formula  system  method  remark  stable charge q between the valence and conduction band edges of a-InGa$_{3}$Zn$_{2}$O$_{8}$ [e]
O vacancy near the amorphous HfO$_{2}$/amorphous InGa$_{3}$Zn$_{2}$O$_{8}$ interface  a-HfO$_{2}$ side, 5.8 Å from interface 1, site with 4 Hf nearest neighbors  HSE06  one site in one model; shallow levels aren't counted; a lower structure may be missing  2
an O vacancy near the interface of amorphous Al2O3 on amorphous InGa3Zn2O8  1.6 Å into the amorphous InGa3Zn2O8 from interface 2, at a site bonded to 1 Ga + 2 Zn  HSE06  one site in one model; shallow levels aren't counted; includes a wider rearrangement of the stack; a lower structure may be missing  2